Calculated properties

Cl6 K1 Ni1 Rh1 (No. 163) was studied in HSE06 (remark: doubtful: it includes the strain energy of another functional's geometry), where its energy relative to the ordered P312 structure equals -0.159 meV per atom.